crystal & case & functional & remark & result \\
\hline
α-quartz SiO$_{2}$ & Zn incorporated on the Si sublattice, lowest formation energy configuration for each q & HSEsol & not checked against measurements & transition level above valence band (-1/-2) 3.22 eV; pressure coefficient of the transition level's height above the valence band (-1/-2) -2 meV/GPa; pressure coefficient of the transition level's depth below the conduction band (-1/-2) 106 meV/GPa \\
substitutional Fe on the Mo site with an adjacent H adatom in freestanding single-layer 2H-MoS$_{2}$ & - & rev-vdW-DF2 & its spin or shape changed in this method; such values missed their lab check & transition level above valence band (+2/+1) -1.01 eV; transition level below conduction band (+2/+1) 2.74 eV; transition level relative to the vacuum level (+2/+1) -7.17 eV; transition level above valence band (+1/0) 0.51 eV; transition level below conduction band (+1/0) 1.21 eV; transition level relative to the vacuum level (+1/0) -5.65 eV \\
zinc oxide (ZnO) & O monovacancy, total magnetic moment 1 μB for q = +1 and 0 μB for q = 0 & HISS & one charge is never the lowest (negative U); this method missed its lab check & transition level above valence band (+1/0) 2.05 eV; transition level below conduction band (+1/0) 1.41 eV \\
Se-site As in free-standing 1T-ZrSe$_{2}$ single layer & - & rev-vdW-DF2 & depends on the cell's size; one charge is never the lowest in HSE06 (negative U); such values missed their lab check & transition level above valence band (+1/0) -0.39 eV; transition level below conduction band (+1/0) 0.85 eV; transition level relative to the vacuum level (+1/0) -6.15 eV \\